Calculated properties

* tetragonal SnPt$_{2}$Rh (space group P4/mmm): r2SCAN+rVV10 volume per atom 16 Å³ per atom
* tetragonal Ga$_{2}$HgSe$_{4}$ (space group P$\bar{4}$2m): PBEsol+D3(BJ) volume per atom 25 Å³ per atom
* ZrB (space group Cmcm): revTPSS (remark: doubtful: it includes the strain energy of another functional's geometry) ΔE$_{f}$ -0.8 eV per atom
* hexagonal Ga$_{2}$PtMg$_{6}$ (space group P$\bar{6}$2m): HSE06 hybrid DFT (remark: doubtful: it includes the strain energy of another functional's geometry) ΔE$_{f}$ -0.4 eV per atom
* rhombohedral Cu$_{3}$Ag$_{2}$Ge (space group R$\bar{3}$m): DFT (PBEsol) bulk resistivity at room temperature 12 uOhm cm
* orthorhombic PbSnSi$_{2}$O$_{8}$ (space group Cmmm), in the SnGeSi$_{2}$O$_{8}$ lattice: HSE06+BSE index of refraction at 589 nm (excitons included) 1.966
* MoHgInF6 (space group P312): optB86b-vdW+U+SOC highest spin moment of any atom 0.769 Bohr magnetons, max. abs. orbital moment on a single atom 0.055 Bohr magnetons
* CsNa2ScCl6 (space group R3): DFT (PBEsol) ΔE$_{f}$ -2.0 eV per atom
* cubic NiS (space group Fm$\bar{3}$m): BLYP ΔE$_{f}$ -0.2 eV per atom [measured: NiS (millerite, R3m): formation enthalpy = -82 kJ/mol, or -0.425 eV/atom (298.15 K)]
* MoSi2-type ZnTi$_{2}$ (space group I4/mmm): r2SCAN meta-GGA lowest optical phonon frequency at Γ (imaginary shown as negative) 195.3 cm-1
* rhombohedral MgSrS$_{2}$O$_{8}$ (space group R$\bar{3}$), under biaxial strain of +1.5% in the (0001) plane: HSE06 hybrid DFT out-of-plane strain normal to (0001) -1.308 %
* cubic Sn$_{7}$C (space group P$\bar{4}$3m): DFT (PBEsol) mean density of states in a window of roughly ±0.4 eV centred on E$_{F}$ 0.381 states/eV per atom, alloy formation energy referenced to the Fd$\bar{3}$m phases of carbon and tin 397.1 meV atom⁻¹
* trigonal CuAgF$_{6}$ (space group P312): SevenNet-l3i5 (machine-learned potential) (remark: without LO-TO splitting) highest-frequency Γ mode without LO–TO splitting 403 cm-1
* monoclinic Nb$_{2}$CP$_{2}$ (space group C2/m): r2SCAN+D3(BJ) ΔE$_{f}$ -0.6 eV per atom
* trigonal Al$_{4}$In$_{2}$P$_{3}$As$_{3}$ (space group P3m1): r2SCAN+D3(BJ) ΔE$_{f}$ -0.5 eV per atom
* tetragonal Cu$_{5}$Ag (space group P4/mmm), at 10 gigapascals: BEEF-vdW volume per atom 12 Å³ per atom